Computed values

With OFR2, we obtain for Mg3Zn2S4Te (P1) an electron effective mass m* of 0.22 m₀.

With SG4, we obtain for La₃O₄I (P4/mmm, tetragonal) an electron effective mass m* of 2.46 m₀.

Calculations on CdZn₃Se₃Te (Cm, monoclinic) with LDA (remark: doubtful: the gap is so narrow that the bands may be inverted) yield an electron effective mass m* of 0.07 m₀.

With r²SCAN, we obtain for Ag₄TiTeS₃ (Cm, monoclinic) an electron effective mass m* of 1.99 m₀.

With r²SCAN+D3(BJ), we obtain for Li2SiSeS2 (Cc) (remark: doubtful) an electron effective mass m* of 0.46 m₀.

With vdW-DF, we obtain for Na2SrSnBr6 (R3) an electron effective mass m* of 1.47 m₀.

With PBEsol, we obtain for Cs4Au2SbAs (Amm2) an electron effective mass m* of 0.44 m₀.

Calculations on Ca2MgS3 (P-3m1) with LDA yield an electron effective mass m* of 0.40 m₀.

Calculations on KGaPo2 (I4/mcm) with r²SCAN yield an electron effective mass m* of 0.25 m₀.

Calculations on MgHg₂Te₃ (Cmc2₁, orthorhombic) with r²SCAN+D4 yield an electron effective mass m* of 0.08 m₀.

Calculations on BaSrB₂Se₅ (P1, triclinic) with SG4 (remark: doubtful) yield an electron effective mass m* of 1.24 m₀.

With TM, we obtain for ZnMoN₂ (P6₃/mmc, hexagonal) an electron effective mass m* of 0.52 m₀.